compound  symmetry  case  theory  remark  result
slab model of the orthorhombic Pca21 HfO$_2$ (010) surface (free-standing, 6 cation layers)  -  polar axis c, with 1 HCl taken up on each face per 26 Å² cell  r2SCAN on r2SCAN+rVV10 geometries  not checked against measurements; the bare film is only metastable  energy change from the bare film (per HCl taken up, negative if favorable) -2.070 eV
quartz (silicon dioxide)  No. 154  Hf-Hf pair ($\mathrm{Hf_{Si}}$–$\mathrm{Hf_{Si}}$), charge -1, spin 1/2, about C1 symmetry, nucleus: O with 2 Si at 1.61 to 1.62 Å, 3.57 Å from the atom with the most spin  HSE06  -  principal ¹⁷O hyperfine value (smallest in size) -15.4 MHz; principal ¹⁷O hyperfine value (middle in size) -15.4 MHz; principal ¹⁷O hyperfine value (largest in size) -19.0 MHz; core-polarization part of the isotropic ¹⁷O hyperfine coupling 0.50 MHz
NiCl$_2$(ads) on (Al,Ni)-terminated NiAl(110) with C$_2$H$_5$(ads) already present at 5.3 nm⁻²  -  0.94 nm² cell  r2SCAN+rVV10//rev-vdW-DF2  the same calculation in rev-vdW-DF2 missed its lab check on clean surfaces; the layer rearranges into a lower form than its reference  adsorption energy (negative if bound) -2.87 eV; change in adsorption energy from the clean surface (positive if weaker) -0.11 eV
SiC (carborundum)  No. 186  interstitial Na at the core of the basal 90° Shockley partial dislocation with C core atoms, 4H polytype, Burgers vector 1/3⟨1-100⟩, line along ⟨11-20⟩, glide plane (0001), core structure: glide set, with the single-period reconstruction, one defect per 12.3 Å of line  r²SCAN  this method missed its lab check in Si; the clean core has a lower form, which was corrected for  binding energy to the dislocation (positive if they attract, Fermi level 0.51 eV above the valence band) 2.13 eV; binding energy to the dislocation (positive if they attract, Fermi level 2.07 eV above the valence band) 2.94 eV
wurtzite aluminium nitride  -  O-Mg pair ($\mathrm{O_{N}}$–$\mathrm{Mg_{Al}}$), charge +1, spin 1/2, about Cs symmetry, nucleus: O with 3 Al at 1.89 to 1.93 Å and 1 Mg at 2.02 Å, part of the defect, 3.36 Å from the atom with the most spin  HSE06  -  principal ¹⁷O hyperfine value (smallest in size) -0.07 MHz; principal ¹⁷O hyperfine value (middle in size) 1.69 MHz; principal ¹⁷O hyperfine value (largest in size) 1.71 MHz; core-polarization part of the isotropic ¹⁷O hyperfine coupling 0.30 MHz
bare a-InGaZnO$_4$  -  band of the antisymmetric deformation of CH3 bonded to Al (2 modes per cell) at the reacting site after the step AlMe2* → AlMe* + Me* (earlier: AlMe3 monomer dissociates at its bond to Me), 1.2 nm² cell  rev-vdW-DF2  not checked against measurements; one small patch, and a learned potential made the glass; the product may have lower forms  infrared intensity (per cell, field normal to the surface) 1.2 km/mol
pre-reaction complex for the gas-phase abstraction reaction RhH(PF$_3$)$_4$ + CH$_3$ → Rh(PF$_3$)$_4$ + CH$_4$  -  doublet  PW6B95-D3(BJ)//ωB97X-D3(BJ)  not checked against measurements  enthalpy at 298 K relative to the separated reactants -13.0 kJ/mol
2H-WSe2 (P63/mmc) with Hf on 4.17% of the W sites (6.7×10²⁰ cm⁻³)  -  bulk layered crystal, periodic array of neutral dopants, at the undoped r2SCAN+rVV10 lattice  r2SCAN on r2SCAN+rVV10 geometries  the same calculation in HSE06 missed its lab check  change from spin-orbit coupling in the optical effective mass (undoped host with as many holes in rigid bands) 2 %
ZB gallium(III) arsenide  -  Pd substitutional on Ga, net spin 2 μB at charge -1 and 1 μB at charge -2  DD-r2SCAN  the spin is unsure; such barriers missed their lab check, and real ones can be far lower  Marcus capture barrier (electron capture at charge -1) 0.01 eV; Marcus capture barrier (hole capture at charge -2) 1.67 eV
GaAl$_7$N$_8$  No. 8  Br substitutional on N, an ordered alloy, on the 4b site with 3 Al + 1 Ga neighbours at a mean 1.90 Å  G0W0 from r2SCAN + r2SCAN relaxation energies  the host's gap may be too narrow; not converged with the cell's size; not checked against measurements  transition level above valence band (+2/+1) 4.60 eV; transition level above valence band (+1/0) 4.79 eV
near-interfacial V_Si center in a SiO$_2$-on-Si(111) stack  -  1.5 Å into the Si from interface 2, at a site bonded to 4 Si  HSE06  one site in one model; the carrier is trapped on other atoms nearby; this method missed its lab check  isotropic Si-29 hyperfine coupling of the atom with the most spin (charge state -1) -379.2 MHz
clean (0001) surface of ruthenium  -  band of the skeletal bend at B bonded to two F and Ru (mixed with the Ru-F stretch of F bonded to B and Ru; the higher in wavenumber of 2 such; one mode per cell) at the reacting site before the step F* + BF2* → BF3 (earlier: BF3 dissociates at its bond to F), 1.0 nm² cell  PBEsol  not checked against measurements  infrared intensity (per cell, field normal to the surface) 10 km/mol